Crystal & System & Functional & Remark & ΔG‡ at 25 °C (maximum rise in G from the reactants or any prior minimum) [kJ/mol] \\
\hline
reaction of Ge(OH)₃-NHGe(OH)₃ (a model cluster for the oxidized germanium nitride surface) with H₂O₂ in water that breaks the Ge–N bond without O–O cleavage & explicit solvation by 3 further H2O, 1 mol dm⁻³ etchant, associative mechanism as an alternative to the lowest route found & LC-ωPBE-D3(BJ)/SMD//B3LYP-D4 & this method missed its lab check & 64.0 \\